First-principles data

crystal	space group	case	theory	remark	highest phonon wavenumber at q = 0 (without LO–TO splitting) [1/cm]
ZrNbPt12Sb2	#139	-	PET-OMat-S (machine-learned potential)	without LO-TO splitting	182
TiIrGa	#194	-	MACE-MPA-0 (machine-learned potential)	without LO-TO splitting	223
nickeline (NiAs)	P63/mmc	+3% biaxial strain in the (10-10) plane, other dimensions held	PET-OMat-S (machine-learned potential)	without LO-TO splitting	224
CsBrF2	R-3m	-	SevenNet-l3i5 (machine-learned potential)	doubtful: it relaxed to a cell whose proportions differ from the given one's by over 8%; without LO-TO splitting	375
CrFeIr2	#47	-	MACE-MPA-0 (machine-learned potential)	without LO-TO splitting	229
CdTiSeO6	P-31c	-	DFT (PBEsol)	without LO-TO splitting	703
BaMn2Si2	#139	-	r2SCAN meta-GGA	doubtful: it relaxed to a cell whose proportions differ from the given one's by over 8%; without LO-TO splitting	283
AgInOS	#14	-	MACE-MPA-0 (machine-learned potential)	doubtful; without LO-TO splitting	485